1. H2(ads) + I(ads) → HI(ads) + H(ads) on Al-terminated Al3Ti(110): r²SCAN+rVV10//rev-vdW-DF2 (remark: the same calculation in rev-vdW-DF2 missed its lab check) activation barrier from the separately adsorbed reactants 1.51 eV
2. an isolated pair of neutral H and Pt atoms, lowest electronic state found, relative to the separate atoms: scalar-relativistic PBE0 (remark: not checked against measurements) interaction energy (0.3 Å apart) 518.0 eV, interaction energy (0.35 Å apart) 356.4 eV, interaction energy (0.4 Å apart) 251.8 eV
3. intermediate in the oxidative addition reaction RhCl(CO) + SiH2Cl2 → RhH(SiHCl2)Cl(CO) in the gas phase, triplet, with both the old and the new bonds: ωB97X-D3(BJ) entropy at 298 K and 1 bar relative to the separated reactants -140.7 J/(mol K), Rh-Cl distance (additional bond between the two reactants) 2.71 Å, Rh-Cl Mayer bond order (additional bond between the two reactants) 0.27, total Hirshfeld charge on the first reactant's atoms -0.07 e, net spin population on the first reactant's atoms 1.80
4. a free-standing (201) film of 8 cation layers cut from antipolar orthorhombic (Pbca) ZrO2, indexed on a 10.1 × 5.3 × 5.1 Å cell, with 3 H2O taken up on each face per 75 Å² cell: LDA on r²SCAN+rVV10 geometries (remark: not checked against measurements) energy relative to the bulk monoclinic (P21/c) phase and free H2O at 0 K 144.6 meV per cation, energy of the crystal that it was cut from relative to the bulk monoclinic (P21/c) phase 26.4 meV per cation
5. amorphous 2:3:1 indium-gallium-zinc oxide, In atom (neighbours O at 2.08, 2.09, 2.14 and 2.31 Å; H at 2.07 Å; nearest metal Ga at 2.95 Å; 1.93 Å from the defect) at an O vacancy holding one H (charge 0; as H on metal; the missing O was bonded to 1 In and 2 Ga; nearest metals Ga at 1.9 Å, In at 1.9 Å, Ga at 2.1 Å, Ga at 3.1 Å and Ga at 3.6 Å): LAK on r²SCAN geometries (remark: a learned potential made the glass; this form is never the stable one in HSE06) net s spin on the atom (in its PAW sphere) 0.041 electrons, net p spin on the atom (in its PAW sphere) 0.028 electrons, net d spin on the atom (in its PAW sphere) 0.006 electrons
6. one extra Cu atom in amorphous SiC:H containing 42% H, mean over cells' lowest sites: r²SCAN (remark: not checked against measurements; the glass is a bond-switching model) transition level above valence band (+1/0) 0.97 eV, transition level above valence band (0/-1) 1.45 eV
7. reaction Rh(acac)3* → Rh(acac)2* + acac* on Rh(111) precovered with 3.8 NH per nm², 1.57 nm² cell, acac: acetylacetonate: harmonic transition-state theory on rev-vdW-DF2 (remark: this method missed its lab check on clean surfaces' barriers; any barrier to entering the layer is left out; only an estimate, as no saddle converged; may be too fast, as any rise to the separated fragments isn't counted) log10 of the reaction probability per collision from the gas (300 °C, if the layer doesn't block it) -7.5
8. pair of neutral Si and Ge atoms in vacuum, lowest electronic state found, head-on collision, by centre-of-mass energy: scalar-relativistic LDA (remark: not checked against measurements) distance of closest approach (at 1 eV) 1.615 Å, distance of closest approach (at 3 eV) 1.544 Å, distance of closest approach (at 10 eV) 1.390 Å, distance of closest approach (at 30 eV) 1.175 Å, distance of closest approach (at 100 eV) 0.905 Å, distance of closest approach (at 300 eV) 0.691 Å
9. ZrO2, tetragonal, S.G. P42/nmc, cation sites 6.25% Sc and 6.25% V, stress-free, one quasi-random Zr28Sc2V2O64 cell: PBEsol (remark: the same calculation in r2SCAN+rVV10 missed its lab check; the tetragonal cell is distorted, and is tetragonal only on average; the cell is held, and may deform if free) mean static permittivity (at fixed strain) 44.7, lowest principal static permittivity (at fixed strain) 24.1, middle principal static permittivity (at fixed strain) 45.1, highest principal static permittivity (at fixed strain) 64.9
10. gaseous Mo(O)MeCl⁺, doublet, cation of: chloro(methyl)oxomolybdenum: ωB97X-D3(BJ) Mo-O distance 1.617 Å, Mo-C distance 2.022 Å, Mo-Cl distance 2.180 Å, C-Mo-Cl angle 109 degrees, C-Mo-O angle 105 degrees, Cl-Mo-O angle 112 degrees
11. 2-atom Ru cluster adsorbed on Si(111) whose top Si atoms each carry one CH3, lowest heaped or upright form: r²SCAN+rVV10 (remark: may include a change of the surface itself) shortest Ru-Ru distance within the cluster 2.24 Å, shortest distance to a surface H atom 2.25 Å, net Bader charge on the cluster 0.01 e, net Hirshfeld spin moment on the cluster 5.9 μB, adhesion energy against the free cluster frozen in this shape (positive if bound) 0.54 eV
12. gas-phase reaction MnCp(CO)2(NCMe) → MnCp(CO)(NCMe) + CO, NCMe: acetonitrile: a collision-limit estimate on r²SCAN-D4//PBE0-D3(BJ) (remark: not checked against measurements) log10 of an upper bound on the high-pressure rate constant in s⁻¹ (200 °C) -2.6, log10 of an upper bound on the high-pressure rate constant in s⁻¹ (300 °C) 1.3, log10 of an upper bound on the high-pressure rate constant in s⁻¹ (400 °C) 4.0
13. GaF3(01-12) at its fivefold site, reaction Ga* + 3 F* + 2 CH3OH(g) → Ga vacancy + GaF(OCH3)2(g) + 2 HF(g) at a top Ga atom (originally bonded to 5 F), 2.01 nm² cell: r²SCAN+rVV10 (remark: this method missed its lab check on which materials etch) overall reaction energy per atom removed 5.23 eV
14. amorphous SiO2 of ordinary density, built by bond switching, one triplet O2 molecule, at one cell's bottleneck, in a ring of 7 Si and 7 O atoms, centred 2.36 Å from the nearest atom of the undisturbed glass, closest contact O to O 2.48 Å: PBE0-D3(BJ) on r²SCAN+rVV10 geometries (remark: the same calculation in r2SCAN+rVV10 missed its lab check on average over such films; the glass is a bond-switching model; the search can miss sites where the gas takes an electron or reacts) barrier to permeation (highest point of the easiest path through the glass, relative to the free gas) 0.92 eV, barrier to diffusion (highest point of the easiest path through the glass, relative to the lowest site) 1.16 eV
15. gas-phase ion-pair formation e⁻ + SiH3(OPh) → SiH3⁺ + OPh⁻ + e⁻: ωB97M-V//ωB97X-D3(BJ) (remark: not checked against measurements) thermochemical threshold energy at 0 K 9.73 eV
16. am-InGaZnO4, O atom (bonded to 2 In and 2 Ga; 2.76 Å from the defect) at an O vacancy (charge 0; the missing O was bonded to 1 In, 1 Ga and 1 Zn; nearest metals Ga at 1.8 Å, In at 2.1 Å, Zn at 2.4 Å, Ga at 2.8 Å and Ga at 3.2 Å): HSE06 on r²SCAN geometries (remark: such values missed their lab check; a learned potential made the glass; it may ionize in a larger cell) quadrupole coupling C_Q of ¹⁷O 2.88 MHz